Task: estimate the r²SCAN result for a Ga atom (with a share of the trapped electrons; neighbours O at 1.88, 1.89 and 1.92 Å; nearest metal Ga at 2.60 Å; 1.68 Å from the defect) at an O vacancy holding one H (charge -1; as H on metal; the missing O was bonded to 1 In, 1 Ga and 2 Zn; nearest metals Ga at 1.2 Å, Ga at 1.7 Å, Ga at 2.8 Å, Zn at 3.0 Å and In at 3.3 Å) in amorphous InGaZnO4 (cooled at 3 K/ps) (remark: not checked against measurements; a learned potential made the glass; it may ionize in a larger cell; metals trap two of the electrons, and in HSE06 such forms are almost never as stable as charge +1; without the cell's charged background, about 0.2 eV higher per unit of positive charge; with the core hole its sign may differ).
Answer: initial-state Ga 1s binding-energy shift (relative to its element's mean in the defect-free film) -0.37 eV and initial-state Ga 1s binding-energy shift (relative to the same atom without the defect) -0.21 eV

Q: What does r²SCAN give for a Ga atom (bonded to 4 O; to 5 O without the defect; 2.17 Å from the defect) at an O vacancy holding one H (charge -1; as H on metal; the missing O was bonded to 3 Ga; nearest metals Ga at 1.8 Å, Ga at 1.9 Å, Ga at 2.2 Å, Ga at 3.3 Å and Ga at 3.9 Å) in indium gallium oxide (amorphous, 1 In per 5 Ga) (remark: not checked against measurements; a learned potential made the glass; metals trap two of the electrons, and in HSE06 such forms are almost never as stable as charge +1; without the cell's charged background, about 0.2 eV higher per unit of positive charge; with the core hole its sign may differ)?
A: The initial-state Ga 1s binding-energy shift (relative to its element's mean in the defect-free film) is 0.26 eV and the initial-state Ga 1s binding-energy shift (relative to the same atom without the defect) is 0.46 eV.

Q: What does r²SCAN give for a Ga atom (bonded to 4 O; 3.58 Å from the defect) at an O vacancy holding two H (charge +2; as one H on metal and a hydroxyl; the missing O was bonded to 2 Ga and 1 Zn; nearest metals Ga at 1.7 Å, Zn at 1.9 Å, Ga at 2.5 Å, Ga at 3.1 Å and In at 3.5 Å) in amorphous In-Ga-Zn oxide (In:Ga:Zn = 1:3:2) (remark: not checked against measurements; a learned potential made the glass; without the cell's charged background, about 0.2 eV higher per unit of positive charge; with the core hole its sign may differ)?
A: The initial-state Ga 1s binding-energy shift (relative to its element's mean in the defect-free film) is 0.12 eV and the initial-state Ga 1s binding-energy shift (relative to the same atom without the defect) is -0.13 eV.

Task: estimate the r²SCAN result for a Ga atom (bonded to 5 O; 3.51 Å from the defect) at an O vacancy (charge 0; the missing O was bonded to 3 Ga; nearest metals Ga at 1.5 Å, Ga at 1.7 Å, Ga at 2.0 Å, Ga at 2.8 Å and Ga at 3.1 Å) in amorphous Ga2O3 (a-Ga2O3) (remark: not checked against measurements; a learned potential made the glass; with the core hole its sign may differ).
Answer: initial-state Ga 1s binding-energy shift (relative to its element's mean in the defect-free film) -0.19 eV and initial-state Ga 1s binding-energy shift (relative to the same atom without the defect) -0.01 eV

Task: estimate the r²SCAN result for a Ga atom (bonded to 4 O; to 5 O without the defect; 2.18 Å from the defect) at an O vacancy (charge 0; the missing O was bonded to 3 Ga; nearest metals Ga at 1.5 Å, Ga at 1.6 Å, Ga at 2.2 Å, Ga at 3.4 Å and Ga at 3.7 Å) in amorphous Ga-Zn oxide (Ga:Zn = 5:1) (remark: not checked against measurements; a learned potential made the glass; with the core hole its sign may differ).
Answer: initial-state Ga 1s binding-energy shift (relative to its element's mean in the defect-free film) 0.44 eV and initial-state Ga 1s binding-energy shift (relative to the same atom without the defect) -0.08 eV

Q: What does r²SCAN give for a Ga atom (bonded to 4 O; 3.03 Å from the defect) at interstitial H (charge +1; as a hydroxyl; nearest metals In at 2.6 Å, In at 2.7 Å, In at 2.7 Å, In at 3.0 Å and Ga at 3.0 Å) in indium gallium oxide (amorphous, 1 In per 1 Ga) (remark: not checked against measurements; a learned potential made the glass; includes a lasting rearrangement of the glass; without the cell's charged background, about 0.2 eV higher per unit of positive charge; with the core hole its sign may differ)?
A: The initial-state Ga 1s binding-energy shift (relative to its element's mean in the defect-free film) is -0.12 eV and the initial-state Ga 1s binding-energy shift (relative to the same atom without the defect) is -0.23 eV.

Q: What does r²SCAN give for a Ga atom (bonded to 4 O; 3.66 Å from the defect) at an O vacancy holding one H (charge +1; as H on metal; the missing O was bonded to 2 Ga and 2 Zn; nearest metals Ga at 1.7 Å, Zn at 2.5 Å, Zn at 2.7 Å, Zn at 3.4 Å and Ga at 3.6 Å) in gallium zinc oxide (amorphous, 1 Ga per 2 Zn) (remark: not checked against measurements; a learned potential made the glass; includes a lasting rearrangement of the glass; without the cell's charged background, about 0.2 eV higher per unit of positive charge; with the core hole its sign may differ)?
A: The initial-state Ga 1s binding-energy shift (relative to its element's mean in the defect-free film) is 0.50 eV and the initial-state Ga 1s binding-energy shift (relative to the same atom without the defect) is 0.27 eV.

Q: What does r²SCAN give for a Ga atom (neighbours O at 1.84, 1.90, 1.94, 1.96 and 2.03 Å; nearest metal Ga at 2.92 Å; 2.51 Å from the defect) at interstitial H (charge +1; as a hydroxyl; nearest metals Ga at 2.5 Å, Ga at 2.5 Å, Ga at 2.7 Å, Ga at 2.7 Å and Ga at 2.8 Å) in amorphous In-Ga-Zn oxide (In:Ga:Zn = 1:4:1) (remark: not checked against measurements; a learned potential made the glass; without the cell's charged background, about 0.2 eV higher per unit of positive charge; with the core hole its sign may differ)?
A: The initial-state Ga 1s binding-energy shift (relative to its element's mean in the defect-free film) is 0.24 eV and the initial-state Ga 1s binding-energy shift (relative to the same atom without the defect) is 0.66 eV.

Task: estimate the r²SCAN result for a Ga atom (neighbours O at 1.82, 1.83 and 1.85 Å; H at 1.63 Å; nearest metal Ga at 3.23 Å; 1.63 Å from the defect) at an O vacancy holding one H (charge +1; as H on metal; the missing O was bonded to 3 In and 1 Ga; nearest metals Ga at 1.7 Å, In at 2.2 Å, In at 2.5 Å, Ga at 3.3 Å and In at 3.4 Å) in indium gallium oxide (amorphous, 3 In per 1 Ga) (remark: not checked against measurements; a learned potential made the glass; without the cell's charged background, about 0.2 eV higher per unit of positive charge; with the core hole its sign may differ).
Answer: initial-state Ga 1s binding-energy shift (relative to its element's mean in the defect-free film) 0.58 eV and initial-state Ga 1s binding-energy shift (relative to the same atom without the defect) 0.47 eV